HSE06 gives YSc3O6 (P21/m) a calculated band gap of 4.27 eV.
r2SCAN+rVV10 predicts that Hg8Zn3RuTe12 (P1) has a largest atomic moment of 1.10 μB, a magnetisation of 0.00 T, a size of the spin polarisation at Fermi level of 0.00 % and a lead of parallel spins over the best other order of -14 meV per magnetic atom.
r2SCAN gives orthorhombic TbPdGe (No. 62) a volume of 19.5 Å³/atom.
r2SCAN predicts that monoclinic FeSiB (No. 12) has a volume of 10.0 Å³/atom.
r2SCAN predicts that cubic DyTl3 (No. 221) has a density of 12.26 g/cm³, an energy above competing phases of -21 meV/atom and a states at Fermi level of 0.47 per eV per atom.
HSE06 predicts that monoclinic Ba5SrO6 (No. 12) has a calculated band gap of 3.48 eV.
r2SCAN predicts that Bi6TeO12 (R-3) has an energy of the cheapest swap of two unlike atoms of 1.61 eV.
r2SCAN+rVV10 gives tetragonal BaMg2Ge2 (No. 139) a bulk modulus of 50 GPa.
r2SCAN+U gives triclinic Li4Ni3Sn5O16 (No. 1) (remark: the crystal is unstable) an energy to give off O2 of -0.54 eV per molecule.
HSE06 gives orthorhombic CsSbTeO6 (No. 74) a calculated band gap of 2.75 eV.
r2SCAN gives monoclinic Fe6Ga (No. 12) (remark: 42% if the elements aren't told apart) a share of the equilibrium shape on its main form of face of 17 %.
an optimally tuned hybrid (PBE-based) gives triclinic Bi7Ta3O18 (No. 1) a tuned share of exact exchange at short range of 17.2 % and a spread of the Wannier function that it's tuned on of 1.76 Å².
r2SCAN+rVV10 predicts that monoclinic C2HCl5 (No. 14) has a volume of 20.1 Å³/atom.
r2SCAN predicts that Mn4Ge (I4/m) has a largest atomic moment of 3.56 μB, a magnetisation of 0.00 T, a size of the spin polarisation at Fermi level of 0.00 % and a lead of parallel spins over the best other order of -187.8 meV per magnetic atom.
RPBE gives tetragonal La2Pd5Ge2(001) surface (No. 123) an adsorption energy of H by RPBE of -0.343 eV, an adsorption energy of CO by RPBE of -0.80 eV and an adsorption energy of H less that of CO by RPBE of 0.46 eV.
r2SCAN+rVV10 predicts that orthorhombic K2ZnGe2O6 (No. 20) has a formation energy of -1.94 eV/atom.
a hydrogen-like model (on r2SCAN's band mass) gives an indium dopant on a cadmium site in monoclinic CdZn2S3 (No. 9) (remark: a hydrogen-like estimate) a defect's donor level by HSE06, below the conduction-band bottom of 0.03 eV and a defect's deepest level by HSE06, from the nearer band edge of 0.03 eV.
r2SCAN+rVV10 predicts that tetragonal LaCoB (No. 129) has a magnetic moment of 0.13 μB/atom.
r2SCAN gives tetragonal Co3Ni4 (No. 139) an energy of the cheapest swap of two unlike atoms of 0.05 eV.
PBEsol gives the (21-30) surface of BaAl5 (P6/mmm) a work function of 3.45 eV.
r2SCAN predicts that cubic ScNi4Sn (No. 216) has a shear modulus of 66 GPa and a Young's modulus of 174 GPa.
r2SCAN predicts that monoclinic Na7Sr8Mn8AgH48 (No. 8) (remark: the magnetic order is undecided) has a magnetic moment of 0.22 μB/atom.
r2SCAN gives monoclinic NiPdGe2 (No. 11) (remark: −1.70 eV and −1.04 eV on other faces) an adsorption energy of CO by r2SCAN of -1.55 eV.
r2SCAN gives hexagonal NbMn2 (No. 194) (nonmagnetic calculation) a volume of 12.9 Å³/atom.
r2SCAN predicts that Ca8Pd8Zn8H (Cm) (no spin) has a formation energy of -0.62 eV/atom.
r2SCAN gives orthorhombic K3SbSeS3(001) surface (No. 36) a surface energy of 0.27 J/m2.
HSEsol predicts that triclinic Mg8Hg3BeSe12 (No. 1) has a calculated band gap of 2.44 eV.
r2SCAN+rVV10 gives cubic Sc2RuAu (No. 225) a density of 9.21 g/cm³, an energy above competing phases of 83 meV/atom, a cohesive energy of 5.44 eV/atom and a states at Fermi level of 0.53 per eV per atom.
r2SCAN gives rhombohedral Mo3N2 (No. 166) a bulk modulus of 340 GPa.
HSE06 gives Bi2OTe2 (P4/nmm) a calculated band gap of 0.85 eV.
G0W0 from r2SCAN predicts that β-PbO has a calculated band gap by G0W0 of 3.09 eV. Experimentally, it has a band gap of 2.8 eV (massicot).
r2SCAN+rVV10 predicts that zinc-blende AlAs(110) surface (No. 216) has a semilocal ionisation energy of 5.61 eV and a semilocal electron affinity of 3.86 eV. When AlAs (F-43m) is measured, the ionisation energy is 6 eV. When AlAs (zincblende, F-43m) is measured, the electron affinity is 3.5 eV (298 K).